HSE06 predicts that a substitutional Zn impurity at the Ga site in tetragonal FeNiGa2 in P4/mmm (1 in 16) (remark: doubtful: it includes the strain energy of another functional's geometry) has a substitution energy of 0.29 eV.

HSE06 gives α-sodium cobalt oxide a computed minimum direct band gap of 4.220 eV.

HSE06 predicts that a monoclinic ordered Cd0.2Zn0.8Te(010) slab in Cm (8.7 Å film) has an electron affinity (EA) of 3.20 eV.

r2SCAN gives a neutral vacancy on the S sublattice (4-fold site) in orthorhombic Fe2TlS3 in Cmcm (24-atom cell) a mean outward NN displacement Δr around the defect of 0.028 Å and a maximum host-atom displacement of 0.319 Å.

LDA gives Al substituting for Ga in Mg2RuGa3 in R-3m (1 in 12) an electronic DOS in a window of about ±0.4 eV centered on the Fermi energy of 0.402 states/eV per atom.

HSE06 predicts that a neutral vacancy on the Zn sublattice (site 3 of 3) in tetragonal Y2AgZn4Al3 in P-4m2 (30-atom cell) has an electronic DOS in a window of about ±0.4 eV centered on the Fermi energy of 0.375 states/eV per atom.

TASK gives the (110) surface of RbNa2Bi in Fm-3m (16.9 Å film) a computed band gap of 1.40 eV.

HSE06 predicts that tetragonal Mn2FeGaN in P4/mmm has a largest on-site spin moment of 3.023 Bohr magnetons.

HSE06 predicts that a substitutional Cs impurity at the Rb site in monoclinic Rb2Ag2ZrSe2Te2 in C2 (1 in 8) has a substitution energy of -0.12 eV.

HSE12s gives a neutral N interstitial in CuIn4 in C2/m (30-atom cell) an electronic DOS in a window of about ±0.4 eV centered on the Fermi energy of 0.337 states/eV per atom.

HSE12s predicts that La3Pt3InGaSn in Pm has a computed band gap of 0.00 eV.

PET-OMat-S (machine-learned potential) predicts that a monoclinic Sc5Co2(001) slab in C2/c (15.8 Å film) has a surface energy σ of 1.28 J/m^2.